Computed values

Ga2In2NP2As [Pmm2]
functional: PET-OMAD-S (machine-learned potential)
mean atomic volume: 20.5 A^3/atom

In4HgSeTe2 [P2/m], at 4 GPa
functional: optPBE-vdW
density of electronic states g(E) within roughly 0.2 eV on either side of the Fermi level: 0.380 states/eV per atom

W3Ta2HfC6 [P4mm]
functional: HSE03+SOC
density of electronic states g(E) within roughly 0.4 eV on either side of the Fermi level: 0.342 states/eV per atom

Bi3GaHf2 [P-4m2]
functional: PET-MAD-S 1.6 (machine-learned potential)
mean atomic volume: 24.2 A^3/atom

GaPdIr2 [P4/mmm]
functional: OFR2
E_form: -0.06 eV per atom

zinc-blende BeS [F-43m], +2% biaxial strain in the (110) plane, other dimensions held
functional: sX-LDA
remark: without LO-TO splitting
top zone-centre optical mode: 571 cm⁻¹

AlAgKF6 [C2]
functional: PBEsol
mean atomic volume: 15.9 A^3/atom

SrCa [R-3m]
functional: PBEsol
intrinsic resistivity at 300 K: 28.2 μΩ·cm

Bi2Te3 [Cm]
functional: r2SCAN+D3(BJ)
cell parameter a: 7.568 Å
b-axis lattice constant: 4.374 Å
unit-cell parameter c: 10.98 Å
D_calc: 7.517 g cm⁻³
average nearest-neighbor distance ⟨d_NN⟩: 3.094 Å
mean interatomic distance between bismuth and its 6 nearest neighbouring atoms: 3.163 Å
expt.: Bi2Te3 (tellurobismuthite, R-3m): density = 7.815 g/cm³

zirconium disilicide (ZrSi2) [Cmcm], under uniaxial strain of +3% in the [100] direction
functional: r2SCAN
maximum first-shell bond length around silicon: 3.006 Å
average transverse strain: -0.778 %

CoNi7 [Fm-3m]
functional: BLYP
calculated band-gap energy: 0.00 eV

Ti3Ta2C2N3 [P3m1]
functional: r2SCAN+SOC
density of electronic states g(E) within roughly 0.2 eV on either side of the Fermi level: 0.477 states/eV per atom
largest atomic spin magnetic moment: 0.634 μ_B
largest single-atom μ_orb (magnitude): 0.023 μ_B

thortveitite-type YDS, biaxially strained by +1% in the (001) plane
functional: HSE06+BSE
RI at 589 nm (incl. excitons): 1.850
expt.: unstrained Y2Si2O7 (phase not stated): refractive index = 1.738 (at 589 nm, middle principal value)

NbW2C2Si [Amm2]
functional: r2SCAN
density of electronic states g(E) within roughly 0.2 eV on either side of the Fermi level: 0.406 states/eV per atom
intraband plasma frequency ω_p (isotropic average): 3.336 eV
bulk resistivity × MFP, directional mean: 17.49 10⁻¹⁶ Ω m²

GeSiC [P3m1], at 12 gigapascals
functional: PBEsol
mean atomic volume: 12.7 A^3/atom

BiCa [P6_3/mmc], biaxially strained by -0.8% in the (0001) plane
functional: r2SCAN
mean atomic volume: 34.3 A^3/atom